Computed values

We ran r2SCAN meta-GGA on tetragonal Y<sub>2</sub>Ni<sub>3</sub>CuAs<sub>4</sub> (space group #115) and found that its volume per atom is 16.2 Å^3/atom. When monoclinic GeSi<sub>2</sub>O<sub>6</sub> (space group #15) is calculated with r²SCAN shifted to the HSE06 gap, the threshold energy for direct absorption of 1 per micrometer is 7.28 eV, the calculated absorption onset energy minus bandgap is 0.65 eV, the threshold energy for direct absorption of 10 per micrometer is 8.09 eV, the α at 589 nm (direct transitions only) is 0.00 per μm and the η<sub>max</sub> of an ideal 0.5 μm thick solar cell (direct transitions only) is 0.0 %. When orthorhombic Zr<sub>2</sub>RhSi (space group #38) is calculated with r2SCAN meta-GGA, the energy width ΔE of the hyperbolic window is 0.00 eV and the average imaginary part of the interband relative permittivity (800–2500 nm) is 37. When SrAg2GeSe2S2 (space group C2) is calculated with r2SCAN meta-GGA, the energy above the convex hull is 8 meV per atom, the cohesive energy is 3.63 eV/atom and the density is 5.13 g/cc. When Ba2Ca2Bi2Se (space group I4/mmm) is calculated with r²SCAN+rVV10, the K/μ is 1.56, the compressional wave velocity is 3.45 km s⁻¹, the transverse wave speed c<sub>T</sub> is 2.03 km s⁻¹, the mean sound velocity v<sub>m</sub> is 2.25 km s⁻¹, the Debye temp. is 200 K and the theoretical minimum κ<sub>L</sub> is 0.37 W/mK. We ran GW (G₀W₀@r²SCAN) on rhombohedral LiTbSe<sub>2</sub> (space group #166) (remark: 4f levels left out) and found that its calculated min. direct gap is 4.18 eV, its quasiparticle weight at the valence band maximum is 0.78 and its quasiparticle renormalization factor Z at the CBM is 0.80. We ran r²SCAN+rVV10 on triclinic KCuHg<sub>2</sub>Cl<sub>8</sub> (space group #2) and found that its size of the Cu NMR quadrupolar coupling C<sub>Q</sub> is 89.4 MHz and its highest zero-field quadrupole resonance frequency of the Cu nuclei is 44.7 MHz. When tetragonal LaBiO<sub>4</sub> (space group #88) is calculated with r2SCAN meta-GGA, the in-plane electron effective mass m*<sub>ab</sub> is 0.51 m_0 and the electron mass parallel to the c-axis is 0.55 m_0. We ran r2SCAN meta-GGA on orthorhombic BaNi<sub>5</sub>Sb<sub>3</sub> (space group #63) and found that its ω<sub>p</sub> is 2.73 eV, its root mean square (RMS) electron velocity on the Fermi surface is 3.12 ×10⁵ m/s, its figure of merit ρ<sub>0λ</sub> is 21.6 ×10⁻¹⁶ Ω m², its minimum plasma frequency is 2.03 eV, its maximum plasma energy ħω_p is 3.16 eV and its electrical resistivity times electron mean free path (ρ·λ) for transport along the best axis is 16.2 ×10⁻¹⁶ Ω m². We ran r2SCAN meta-GGA on tetragonal Mn<sub>2</sub>CuSb<sub>3</sub> (space group #115) and found that its mean Bader atomic volume of manganese is 13.1 Å3, its mean Bader atomic volume of copper is 14.5 Å3 and its mean Bader atomic volume of antimony is 25.0 Å3. When monoclinic Hf<sub>3</sub>Zr<sub>4</sub>Co<sub>2</sub> (space group #12) is calculated with r2SCAN meta-GGA, the mean Bader charge on hafnium atoms is 0.54 e, the mean Bader charge on zirconium atoms is 0.60 e and the mean Bader charge on cobalt atoms is -2.01 e. When orthorhombic AuZrTe<sub>2</sub> (space group #38) is calculated with r²SCAN+rVV10, the real relative permittivity (n² − k²) at 633 nm is 3.2 and the ε<sub>2</sub> at 633 nm is 13. When rhombohedral Bi<sub>6</sub>NpO<sub>12</sub> (space group #148) is calculated with r2SCAN meta-GGA, the magnetic moment per atom is 0.05 μ_B/atom. We ran r²SCAN shifted to the HSE06 gap on BaZnSi3O8 (space group P-1) and found that its threshold energy for direct absorption of 1 per micrometer is 6.33 eV, its calculated absorption onset energy minus bandgap is 0.30 eV, its threshold energy for direct absorption of 10 per micrometer is 7.84 eV, its α at 589 nm (direct transitions only) is 0.00 per μm and its η<sub>max</sub> of an ideal 0.5 μm thick solar cell (direct transitions only) is 0.0 %. We ran r2SCAN meta-GGA on orthorhombic SnIrO<sub>4</sub> (space group #65) and found that its mean Bader atomic volume of tin is 10.0 Å3, its mean Bader atomic volume of iridium is 12.4 Å3 and its mean Bader atomic volume of oxygen is 11.6 Å3. When orthorhombic Cu<sub>5</sub>P (space group #65) is calculated with r2SCAN meta-GGA, the volume per atom is 11.7 Å^3/atom. When rhombohedral Ca<sub>2</sub>Cu<sub>17</sub> (space group #166) is calculated with r2SCAN meta-GGA, the mean Bader atomic volume of calcium is 12.9 Å3 and the mean Bader atomic volume of copper is 13.6 Å3. When orthorhombic perovskite terbium cobaltate is calculated with r²SCAN+U, the effective mass of electrons is 1.30 m_0. We ran r²SCAN+rVV10 on triclinic C<sub>8</sub>H<sub>8</sub>HoNO<sub>9</sub> (space group #2) and found that its shortest H–O distance is 0.97 Å, its shortest N–H distance is 1.05 Å, its shortest H–C distance is 1.08 Å, its shortest C–O distance is 1.23 Å, its shortest C–C bond length is 1.39 Å and its shortest Ho–O distance is 2.24 Å. When orthorhombic Sc<sub>5</sub>PdPt<sub>2</sub> (space group #55) is calculated with r2SCAN meta-GGA, the mean Bader charge on scandium atoms is 1.51 e, the mean Bader charge on palladium atoms is -2.44 e and the mean Bader charge on platinum atoms is -2.56 e. When orthorhombic TlCuNpSe<sub>3</sub> (space group #63) is calculated with r²SCAN+rVV10 shifted to the HSE06 gap, the calculated absorption onset energy minus bandgap is 0.27 eV, the threshold energy for direct absorption of 10 per micrometer is 1.99 eV, the α at 589 nm (direct transitions only) is 15 per μm and the η<sub>max</sub> of an ideal 0.5 μm thick solar cell (direct transitions only) is 23.8 %. When orthorhombic Y<sub>2</sub>Zn<sub>5</sub>Sn (space group #63) is calculated with r2SCAN meta-GGA, the ε″ (interband, 0.5 eV) is 51, the ε″ (interband, 0.75 eV) is 46, the ε″ (interband, 1 eV) is 32, the ε″ (interband, 1.25 eV) is 34, the ε″ (interband, 1.5 eV) is 26 and the ε″ (interband, 2 eV) is 20. When PdNiYSi2 (space group I-4m2) is calculated with r2SCAN meta-GGA, the ρλ product along the least favorable axis is 13.4 ×10⁻¹⁶ Ω m². We ran r2SCAN meta-GGA on YHf2P3 (space group P-3m1) and found that its ω<sub>p</sub> is 4.68 eV, its root mean square (RMS) electron velocity on the Fermi surface is 7.37 ×10⁵ m/s, its figure of merit ρ<sub>0λ</sub> is 17.2 ×10⁻¹⁶ Ω m², its minimum plasma frequency is 3.93 eV, its maximum plasma energy ħω_p is 5.01 eV and its electrical resistivity times electron mean free path (ρ·λ) for transport along the best axis is 15.2 ×10⁻¹⁶ Ω m². We ran r²SCAN+rVV10 on monoclinic C<sub>10</sub>H<sub>18</sub>FNO<sub>3</sub> (space group #4) and found that its N 2p electron count per atom (filled states) is 3.5, its occupied N 2p band centre relative to the VBM is -4.65 eV, its F 2p electron count per atom (filled states) is 5.4 and its occupied F 2p band centre relative to the VBM is -4.63 eV. We ran r²SCAN+U+rVV10 on monoclinic Fe<sub>2</sub>InCl<sub>8</sub> (space group #8) and found that its effective density of states at the valence band edge at 300 K is 5e+20 cm^-3, its splitting between the top valence band and the next same-spin band is 0.86 eV and its energy distance to the opposite-spin VBM is 0.56 eV. When monoclinic Na<sub>2</sub>Yb<sub>2</sub>B<sub>2</sub>TeO<sub>10</sub> (space group #14) is calculated with r2SCAN meta-GGA, the magnetic moment per atom is 0.00 μ_B/atom. We ran r2SCAN meta-GGA on tetragonal Co<sub>4</sub>InSn<sub>6</sub> (space group #121) and found that its mean Bader atomic volume of cobalt is 13.9 Å3, its mean Bader atomic volume of indium is 21.4 Å3 and its mean Bader atomic volume of tin is 21.5 Å3. We ran r2SCAN meta-GGA on tetragonal Mg<sub>5</sub>Rh<sub>4</sub>Ag (space group #123) and found that its CIE L* is 84, its CIELAB a* is -1, its CIE 1976 b* coordinate is 6 and its CIELAB chroma is 6. We ran r2SCAN meta-GGA on hexagonal LaMgSn (space group #194) and found that its density of states at the Fermi level with spin-orbit coupling is 0.22 per eV per atom. When monoclinic Pu<sub>3</sub>O<sub>5</sub>N (space group #15) is calculated with r²SCAN+U, the O 2p electron count per atom (filled states) is 4.7 and the band center ε_2p − E<sub>F</sub> of occupied O states is -3.41 eV. We ran r²SCAN+U on MgSnVF6 (space group P-31c) and found that its mean Bader charge on magnesium atoms is 1.79 e, its mean Bader charge on tin atoms is 1.71 e, its mean Bader charge on vanadium atoms is 1.61 e and its mean Bader charge on fluorine atoms is -0.85 e.